Calculated properties

β-ZrF4(100) decorated with a single ZrF4 unit, reaction Zr* + 4 F* + 4 Si(CH3)3(OCH3)(g) → Zr(OCH3)4(g) + 4 SiF(CH3)3(g) at the added Zr atom (originally bonded to 6 F), 1.54 nm² surface cell / HSE06-D3(BJ)//r2SCAN+rVV10 (remark: r2SCAN+rVV10 missed its lab check on which materials etch) / net reaction energy per atom removed 1.34 eV
amorphous GaF3, reaction Ga* + 3 F* + 3 Zn(C2H5)2(g) → Ga vacancy + Ga(C2H5)3(g) + 3 ZnF(C2H5)(g) at a top Ga atom (originally bonded to 5 F), 1.39 nm² cell / ωB97M-V//r2SCAN+rVV10 (remark: r2SCAN+rVV10 missed its lab check on which materials etch; one site of one small amorphous model) / net reaction energy per atom removed 2.20 eV
ScF3(100) at its fivefold site, reaction Sc* + 3 F* + 3 Zn(C2H5)2(g) → Sc vacancy + Sc(C2H5)3(g) + 3 ZnF(C2H5)(g) at a top Sc atom (originally bonded to 5 F), 1.62 nm² cell / HSE06-D3(BJ)//r2SCAN+rVV10 (remark: r2SCAN+rVV10 missed its lab check on which materials etch; includes a rearrangement of the surface; the vacancy's form may be peculiar to r2SCAN+rVV10) / net reaction energy per atom removed 9.94 eV
bulk MnCl2 (space group R-3m), etch reaction MnCl2(s) + HI(g) → MnClI(g) + HCl(g) / r2SCAN+rVV10 / net reaction energy per atom removed 2.18 eV
Fe(110) with an adatom, reaction Fe* + 2 HCl(g) + NH3(g) → FeCl2(NH3)(g) + H2(g) at the added Fe atom (originally bonded to 4 Fe), 1.44 nm² cell / RPBE//r2SCAN+rVV10 (remark: not checked against measurements) / net reaction energy per atom removed -1.15 eV
periodic bulk crystal of AlF3 (space group R-3c), etch reaction AlF3(s) + 2 PEt3(g) → AlF3(PEt3)2(g) / ωB97M-V//r2SCAN+rVV10 (remark: only r2SCAN+rVV10 has a lab check's verdict) / net reaction energy per atom removed 0.98 eV
bare hexagonal La2O3(0001), reaction La* + 3 HCl(g) + 2 NH3(g) → La vacancy holding 3 H + LaCl3(NH3)2(g) at a top La atom (originally bonded to 6 O), 1.20 nm² cell / RPBE//r2SCAN+rVV10 (remark: not checked against measurements) / net reaction energy per atom removed -3.44 eV
bulk BaF2 (space group Fm-3m), etch reaction BaF2(s) + HCOOH(g) → BaF(HCOO)(g) + HF(g) / HSE06-D3(BJ)//r2SCAN+rVV10 (remark: only r2SCAN+rVV10 has a lab check's verdict) / net reaction energy per atom removed 3.74 eV
amorphous ZrF4, reaction Zr* + 4 F* + Si(CH3)3(OCH3)(g) → Zr vacancy + ZrF3(OCH3)(g) + SiF(CH3)3(g) at a top Zr atom (originally bonded to 6 F), 1.39 nm² cell / ωB97M-V//r2SCAN+rVV10 (remark: r2SCAN+rVV10 missed its lab check on which materials etch; one site of one small amorphous model) / net reaction energy per atom removed 2.81 eV
clean MgO(100), reaction Mg* + 2 HCl(g) + THF(g) → Mg vacancy holding 2 H + MgCl2(THF)(g) at a top Mg atom (originally bonded to 5 O), 1.41 nm² surface cell / r2SCAN+rVV10 (remark: not checked against measurements) / net reaction energy per atom removed -0.29 eV
periodic bulk crystal of SnF4 (space group I4/mmm), etch reaction SnF4(s) + 2 NMe3(g) → SnF4(NMe3)2(g) / RPBE//r2SCAN+rVV10 (remark: only r2SCAN+rVV10 has a lab check's verdict) / net reaction energy per atom removed -1.21 eV
pristine bixbyite Y2O3(111) surface, reaction Y* + 3 Htfac(g) → Y vacancy holding 3 H + Y(tfac)3(g) (tfac = trifluoroacetylacetonate) at a top Y atom (originally bonded to 5 O), 1.94 nm² surface cell / HSE06-D3(BJ)//r2SCAN+rVV10 (remark: r2SCAN+rVV10 missed its lab check on which materials etch) / net reaction energy per atom removed -1.72 eV
HfO2(-111) (monoclinic, fluorinated surface, 18.3 F/nm²), reaction Hf* + 4 F* + 4 Zn(C2H5)2(g) → Hf vacancy + Hf(C2H5)4(g) + 4 ZnF(C2H5)(g) at a top Hf atom (originally bonded to 6 F; already out on the surface, 6.3 Å from its lattice site), rebuilt surface structure, A_cell = 1.31 nm² / RPBE//r2SCAN+rVV10 (remark: r2SCAN+rVV10 missed its lab check on which materials etch; the surface has many rebuilt forms, and lower ones may exist; the surface is metastable, as it has a lower form) / net reaction energy per atom removed 5.92 eV
amorphous-state HfOF2, reaction Hf* + 4 F* + 2 C2H6(g) → Hf vacancy + HfF2(C2H5)2(g) + 2 HF(g) at a top Hf atom (originally bonded to 6 F), 1.39 nm² surface cell / RPBE//r2SCAN+rVV10 (remark: r2SCAN+rVV10 missed its lab check on which materials etch; one site of one small amorphous model) / net reaction energy per atom removed 5.59 eV
LaCl3(10-10), reaction La* + 3 Cl* + 3 CH3SH(g) → La vacancy + La(SCH3)3(g) + 3 HCl(g) at a top La atom (originally bonded to 8 Cl), 1.96 nm² cell / ωB97M-V//r2SCAN+rVV10 (remark: r2SCAN+rVV10 missed its lab check on which materials etch) / net reaction energy per atom removed 8.10 eV
bulk MgCl2 (space group R-3m), etch reaction MgCl2(s) + 2 Hdmae(g) → Mg(dmae)2(g) + 2 HCl(g) (dmae = 2-dimethylaminoethoxide) / RPBE//r2SCAN+rVV10 (remark: only r2SCAN+rVV10 has a lab check's verdict) / net reaction energy per atom removed 2.24 eV
bulk InF3 (space group R-3c), etch reaction InF3(s) + PEt3(g) → InF3(PEt3)(g) / RPBE//r2SCAN+rVV10 (remark: only r2SCAN+rVV10 has a lab check's verdict) / net reaction energy per atom removed 0.55 eV
periodic bulk crystal of ZnCl2 (space group Pna21), etch reaction ZnCl2(s) + HI(g) → ZnClI(g) + HCl(g) / ωB97M-V//r2SCAN+rVV10 (remark: only r2SCAN+rVV10 has a lab check's verdict) / net reaction energy per atom removed 1.30 eV
chlorinated (-111)-oriented slab of monoclinic HfO2 with 9.2 × 10¹⁴ chlorine atoms per cm², reaction Hf* + 4 Cl* + CH3COOH(g) → Hf vacancy + HfCl3(CH3COO)(g) + HCl(g) at a top Hf atom (originally bonded to 4 O and 3 Cl), 1.31 nm² surface cell / RPBE//r2SCAN+rVV10 (remark: r2SCAN+rVV10 missed its lab check on which materials etch; includes the strain of a crowded layer; may include a rearrangement of the surface) / net reaction energy per atom removed -2.27 eV